Simulation summary

Crystal, System, Method, Remark, Result
the reaction H2* + Cl* → HCl* + H* on Si-terminated Mo3Si(110), -, harmonic transition-state theory on r2SCAN+rVV10//rev-vdW-DF2, the same calculation in rev-vdW-DF2 missed its lab check on barriers, "log10 of the forward rate constant in s⁻¹ at 200 °C, per site at unit coverages 2.1; log10 of the forward rate constant in s⁻¹ at 300 °C, per site at unit coverages 4.0; log10 of the forward rate constant in s⁻¹ at 400 °C, per site at unit coverages 5.3; common logarithm of the rate constant of the back reaction in s⁻¹ per site, at 300 °C and unit coverages 12.3"
dissociation of adsorbed CH3C(CH)NH2 into adsorbed CH3C(C)NH2 and H on Rh(111), -, harmonic transition-state theory on rev-vdW-DF2, this method missed its lab check on barriers, "log10 k_fwd (s⁻¹) at 200 °C 9.9; log10 k_fwd (s⁻¹) at 300 °C 10.4; log10 k_fwd (s⁻¹) at 400 °C 10.9; common logarithm of the rate constant of the back reaction in s⁻¹ per site, at 300 °C and unit coverages 8.1"
the reaction O2* → 2 O* on Ru(0001) precovered with 1.9 acac per nm², "1.59 nm² cell, acac: acetylacetonate", harmonic transition-state theory on r2SCAN+rVV10//rev-vdW-DF2, "the same calculation in rev-vdW-DF2 missed its lab check on clean surfaces' barriers; an adsorbed state may be short-lived; no saddle, as the path falls straight to the products", log10 k_fwd (s⁻¹) at 200 °C 9.7; log10 k_fwd (s⁻¹) at 300 °C 10.2; log10 k_fwd (s⁻¹) at 400 °C 10.6
reaction SiCl* → Cl* + Si* on Si-terminated TiSi(210) (axes b < c < a), -, harmonic transition-state theory on RPBE//rev-vdW-DF2, -, "log10 k_fwd (s⁻¹) at 200 °C 11.2; log10 k_fwd (s⁻¹) at 300 °C 11.5; log10 k_fwd (s⁻¹) at 400 °C 11.7; common logarithm of the rate constant of the back reaction in s⁻¹ per site, at 300 °C and unit coverages 8.1"
dissociation of adsorbed CH2CCH into adsorbed CHCCH and H on Mo(321), -, harmonic transition-state theory on optB88-vdW//rev-vdW-DF2, the same calculation in rev-vdW-DF2 missed its lab check on barriers, "log10 k_fwd (s⁻¹) at 200 °C 7.7; log10 k_fwd (s⁻¹) at 300 °C 8.7; log10 k_fwd (s⁻¹) at 400 °C 9.4; common logarithm of the rate constant of the back reaction in s⁻¹ per site, at 300 °C and unit coverages 4.2"
dissociation of adsorbed CH3CHO into adsorbed CH3CO and H on Ir(211), -, harmonic transition-state theory on optB88-vdW//rev-vdW-DF2, the same calculation in rev-vdW-DF2 missed its lab check on barriers, "log10 k_fwd (s⁻¹) at 200 °C 12.7; log10 k_fwd (s⁻¹) at 300 °C 12.7; log10 k_fwd (s⁻¹) at 400 °C 12.7; common logarithm of the rate constant of the back reaction in s⁻¹ per site, at 300 °C and unit coverages 4.5; log10 of the reaction probability per gas-surface collision at 300 °C 0.0"
*AlHI2 → *AlI2 + *H on Al3Ta(110) (Al-terminated), -, harmonic transition-state theory on RPBE//rev-vdW-DF2, -, log10 k_fwd (s⁻¹) at 200 °C 6.9; log10 k_fwd (s⁻¹) at 300 °C 8.1; log10 k_fwd (s⁻¹) at 400 °C 9.0; log10 of the reaction probability per gas-surface collision at 300 °C 0.0
elementary step CpH* → (Cp)* + H* on the Si termination of TaSi2(10-12), -, harmonic transition-state theory on optB88-vdW//rev-vdW-DF2, the same calculation in rev-vdW-DF2 missed its lab check on barriers; a much lower path may exist, "log10 k_fwd (s⁻¹) at 200 °C 3.2; log10 k_fwd (s⁻¹) at 300 °C 5.1; log10 k_fwd (s⁻¹) at 400 °C 6.5; common logarithm of the rate constant of the back reaction in s⁻¹ per site, at 300 °C and unit coverages 4.2; log10 of the reaction probability per gas-surface collision at 300 °C -2.9"
Al–Br scission in adsorbed Al(N(CH3)2)2Br yielding surface-bound Al(N(CH3)2)2 and Br fragments on Al-terminated γ-TiAl(110), -, harmonic transition-state theory on r2SCAN+rVV10//rev-vdW-DF2, the same calculation in rev-vdW-DF2 missed its lab check on barriers; the slab's lower magnetic state isn't used, "log10 k_fwd (s⁻¹) at 200 °C 8.8; log10 k_fwd (s⁻¹) at 300 °C 9.5; log10 k_fwd (s⁻¹) at 400 °C 10.0; common logarithm of the rate constant of the back reaction in s⁻¹ per site, at 300 °C and unit coverages 11.2; log10 of the reaction probability per gas-surface collision at 300 °C 0.0"
dissociation of adsorbed CH3NH into adsorbed CH2NH and H on Ni(111), -, harmonic transition-state theory on RPBE//rev-vdW-DF2, -, "log10 k_fwd (s⁻¹) at 200 °C 4.7; log10 k_fwd (s⁻¹) at 300 °C 6.1; log10 k_fwd (s⁻¹) at 400 °C 7.1; common logarithm of the rate constant of the back reaction in s⁻¹ per site, at 300 °C and unit coverages 8.3"
SiH4* → SiH3* + H* on Si-terminated C54-TiSi2(111) with 10.3 Cl/nm² preadsorbed, in-plane cell area 1.36 nm², harmonic transition-state theory on RPBE//rev-vdW-DF2, "the surface itself rearranges; the layer rearranges into a lower form than its reference; the layer has a lower arrangement that the search missed; counts from the reactant's rearranged layer; the top may be too high, as its layer is in a higher form than the reactant's; may include a further rebuilding of the surface; the reactant is unbound in this method, so this means little", log10 k_fwd (s⁻¹) at 200 °C -9.9; log10 k_fwd (s⁻¹) at 300 °C -6.4; log10 k_fwd (s⁻¹) at 400 °C -3.9
breakdown of CHCHCCCH already adsorbed on Ni/Si-terminated NiSi(111) into CHCHC* and CHC*, -, harmonic transition-state theory on RPBE//rev-vdW-DF2, no saddle was found on the path, "log10 k_fwd (s⁻¹) at 200 °C -5.4; log10 k_fwd (s⁻¹) at 300 °C -1.9; log10 k_fwd (s⁻¹) at 400 °C 0.5; common logarithm of the rate constant of the back reaction in s⁻¹ per site, at 300 °C and unit coverages 2.7"